Computed values

vacant O site near the boundary between Al2O3 and GaN(0001) (4.8 Å from the Ga-face GaN (0001) interface (interface 1) into the amorphous Al2O3, bonded to 3 Al) was studied in HSE06 (remark: one site in one model), where its spin-only total magnetic moment of the supercell, charge state +2 equals 0.00 μ_B and its shortest Al–Al internuclear distance across the vacancy with defect charge q = +2 equals 3.98 angstrom.
nitrogen vacancy near the Si4O5N2/Si(001) interface (within a-Si4O5N2, 0.4 Å beyond interface 1, first shell of 3 Si) was studied in HSE06 (remark: one site in one model), where its spin-only total magnetic moment of the supercell, charge state -1 equals 0.00 μ_B and its shortest Si–Si internuclear distance across the vacancy with defect charge q = -1 equals 2.32 angstrom.
H interstitial inside the layer of free-standing monolayer 2H-MoSe2 was studied in HSE06 (remark: such sites, shapes and spins missed their lab check), where its total spin moment, charge state +1 equals 0.0 μ_B, its nearest-neighbour H–Mo distance in charge state +1 equals 1.90 angstrom, its Q_B(H) at q = +1 equals -0.34 e, its total spin moment, charge state 0 equals 1 μ_B, its nearest-neighbour H–Mo distance in charge state 0 equals 1.84 angstrom and its Q_B(H) at q = 0 equals -0.28 e.
Within HSE06, In on B's site beside a vacancy of N in free-standing monolayer h-BN (remark: such sites, shapes and spins missed their lab check) is found to have a total spin moment, charge state +1 of 0.0 μ_B, a nearest-neighbour In–N distance in charge state +1 of 1.98 angstrom, a Q_B(In) at q = +1 of 1.09 e, a total spin moment, charge state 0 of 1 μ_B, a nearest-neighbour In–N distance in charge state 0 of 2.07 angstrom and a Q_B(In) at q = 0 of 1.00 e.